First-principles data

Boltzmann equation in r2SCAN+rVV10 gives HgZnSnTe4 (P-421m) (temperature: 300) an average lattice thermal conductivity at 300 K from the Boltzmann transport equation with r2SCAN of 1.09 W m⁻¹ K⁻¹, a lowest principal lattice thermal conductivity at 300 K from the phonon Boltzmann equation with r2SCAN force constants of 0.96 W m⁻¹ K⁻¹, a lattice thermal conductivity anisotropy ratio κ_max/κ_min at 300 K (BTE, r2SCAN) of 1.20, a mean relative phonon linewidth at 300 K (BTE, r2SCAN) of 2.30 % and a Wigner coherence term as a fraction of the total lattice thermal conductivity at 300 K (r2SCAN, Boltzmann transport) of 6.81 %.